Computed values

Crystal, System, Functional, Remark, Lower limit of log10 of the uptake rate on Cl-terminated Si over that on SiO2 (150 °C), Lower limit of log10 of the uptake rate on Cl-terminated Si over that on SiO2 (250 °C), Lower limit of log10 of the uptake rate on Cl-terminated Si over that on SiO2 (350 °C), Upper limit of log10 of the uptake rate on Cl-terminated Si over that on SiO2 (150 °C), Upper limit of log10 of the uptake rate on Cl-terminated Si over that on SiO2 (250 °C), Upper limit of log10 of the uptake rate on Cl-terminated Si over that on SiO2 (350 °C)
Si(100)-(2×1):Cl with one Cl per dimer atom versus amorphous SiO2 with 4.1 OH nm⁻², "initial uptake of HfCl4 with no inhibitor, gas-phase precursor at a pressure of 10 Pa", transition-state theory on ωB97M-V//r²SCAN+rVV10 (no better than guessing on published processes), "r2SCAN+rVV10 missed its lab check on sticking probabilities; first steps on ideal surfaces, not a film's selectivity; one patch of a glass that a learned potential made; the limits are for a further step that takes 1 s or no time; the slab has a lower form; this approach missed its lab check on selectivity; uptake on Cl-terminated Si is rough", -36.5, -32.6, -29.9, -27.3, -23.0, -20.0